Calculated properties

r2SCAN meta-GGA predicts that the W-O pair (W_Hf–O_i) in HfZrO4 in Pc (polar orthorhombic phase, Hf and Zr in alternate (001) planes, charge 0, at a 3-fold site of O, C1 symmetry, atom: the defect's O, with 1 W, 7 O and 2 Zr as neighbours) has a highest local vibrational mode (LVM) frequency with only this atom allowed to move of 721 cm⁻¹, a second-highest vibrational wavenumber from the single-atom partial Hessian (all other atoms frozen) of 406 cm⁻¹ and an Einstein-oscillator wavenumber ν̃_E for one atom vibrating along its axis of smallest force constant in an otherwise rigid lattice of 357 cm⁻¹.
PBEsol at r2SCAN's lattice gives the Bi-S pair (Bi_Si–S_Si) in diamond cubic Si in Fd-3m (charge +1, C3v symmetry, atom: the defect's S, with 3 Si as neighbours) an ωE (stiffest axis, all other atoms clamped, 64-site cell, 1 k-point) of 284 cm⁻¹.
r2SCAN meta-GGA gives the Si-Sr pair (Si_La–Sr_La) in hexagonal La2O3 in P-3m1 (charge 0, C1 but nearly Cs symmetry, atom: the defect's Si, with 4 O as neighbours) a highest local vibrational mode (LVM) frequency with only this atom allowed to move of 646 cm⁻¹, a second-highest vibrational wavenumber from the single-atom partial Hessian (all other atoms frozen) of 638 cm⁻¹ and an Einstein-oscillator wavenumber ν̃_E for one atom vibrating along its axis of smallest force constant in an otherwise rigid lattice of 584 cm⁻¹.
r2SCAN meta-GGA gives the Ga-N pair (Ga_In–N_O) in cubic In2O3 (charge +3, C1 symmetry, atom: the defect's N, with 1 O and 1 Ga as neighbours) a highest local vibrational mode (LVM) frequency with only this atom allowed to move of 1043 cm⁻¹, a second-highest vibrational wavenumber from the single-atom partial Hessian (all other atoms frozen) of 374 cm⁻¹ and an Einstein-oscillator wavenumber ν̃_E for one atom vibrating along its axis of smallest force constant in an otherwise rigid lattice of 211 cm⁻¹.
r2SCAN meta-GGA predicts that the O-Y pair (O_F–Y_Ca) in alpha-CaF2 (charge +1, Cs symmetry, atom: the defect's O, with 1 Y, 3 Ca and 6 F as neighbours) has a highest local vibrational mode (LVM) frequency with only this atom allowed to move of 375 cm⁻¹, a second-highest vibrational wavenumber from the single-atom partial Hessian (all other atoms frozen) of 304 cm⁻¹ and an Einstein-oscillator wavenumber ν̃_E for one atom vibrating along its axis of smallest force constant in an otherwise rigid lattice of 259 cm⁻¹.
HSE06 at r2SCAN's lattice predicts that the Si-vacancy pair (Si_Al–V_N) in wurtzite AlN (charge 0, C3v symmetry, atom: the defect's Si, with 3 N as neighbours) has a highest local vibrational mode (LVM) frequency with only this atom allowed to move of 446 cm⁻¹.
r2SCAN meta-GGA gives the N-O pair (N_P–O_P) in 3C-GaP (charge 0, Cs symmetry, atom: the defect's O, with 3 Ga as neighbours) a highest local vibrational mode (LVM) frequency with only this atom allowed to move of 421 cm⁻¹, a second-highest vibrational wavenumber from the single-atom partial Hessian (all other atoms frozen) of 402 cm⁻¹ and an Einstein-oscillator wavenumber ν̃_E for one atom vibrating along its axis of smallest force constant in an otherwise rigid lattice of 238 cm⁻¹.
r2SCAN meta-GGA gives the B-Sc pair (B_Ga–Sc_Ga) in wurtzite GaN (charge 0, Cs symmetry, atom: the defect's B, with 4 N as neighbours) a highest local vibrational mode (LVM) frequency with only this atom allowed to move of 678 cm⁻¹, a second-highest vibrational wavenumber from the single-atom partial Hessian (all other atoms frozen) of 646 cm⁻¹ and an Einstein-oscillator wavenumber ν̃_E for one atom vibrating along its axis of smallest force constant in an otherwise rigid lattice of 544 cm⁻¹.
RPBE at r2SCAN's lattice gives the As-O pair (As_Si–O_C) in 4H-SiC (4H polytype, charge +1, Cs symmetry, atom: the defect's O, with 3 Si as neighbours) a highest local vibrational mode (LVM) frequency with only this atom allowed to move of 534 cm⁻¹.
r2SCAN meta-GGA predicts that the C-Ga pair (C_Ge–Ga_Ge) in diamond-cubic Ge in Fd-3m (at the measured lattice, charge -1, C3v symmetry, atom: the defect's C, with 3 Ge and 1 Ga as neighbours) has a highest local vibrational mode (LVM) frequency with only this atom allowed to move of 507 cm⁻¹, a second-highest vibrational wavenumber from the single-atom partial Hessian (all other atoms frozen) of 507 cm⁻¹ and an Einstein-oscillator wavenumber ν̃_E for one atom vibrating along its axis of smallest force constant in an otherwise rigid lattice of 507 cm⁻¹.
r2SCAN meta-GGA gives the Mg-N pair (Mg_Ga–N_O) in β-Ga2O3 (charge +3, at a 6-fold site of Ga and a 3-fold site of O, C1 symmetry, atom: the defect's N, with 2 O and 1 Ga as neighbours) a highest local vibrational mode (LVM) frequency with only this atom allowed to move of 887 cm⁻¹, a second-highest vibrational wavenumber from the single-atom partial Hessian (all other atoms frozen) of 791 cm⁻¹ and an Einstein-oscillator wavenumber ν̃_E for one atom vibrating along its axis of smallest force constant in an otherwise rigid lattice of 376 cm⁻¹.
PBEsol at r2SCAN's lattice predicts that the La-Si pair (La_Hf–Si_Hf) in hafnon (HfSiO4) (charge -2, C1 symmetry, atom: the defect's Si, with 3 O as neighbours) has a highest local vibrational mode (LVM) frequency with only this atom allowed to move of 448 cm⁻¹.
r2SCAN meta-GGA predicts that the O-Si pair (O_As–Si_Ga) in zinc-blende GaAs in F-43m (charge +2, Cs symmetry, atom: the defect's O, with 1 Si and 1 Ga as neighbours) has a highest local vibrational mode (LVM) frequency with only this atom allowed to move of 702 cm⁻¹, a second-highest vibrational wavenumber from the single-atom partial Hessian (all other atoms frozen) of 304 cm⁻¹ and an Einstein-oscillator wavenumber ν̃_E for one atom vibrating along its axis of smallest force constant in an otherwise rigid lattice of 228 cm⁻¹.